{"compound": "MnCo5Ga4", "space_group": "R-3m", "method": "r2SCAN", "bulk modulus [GPa]": 181}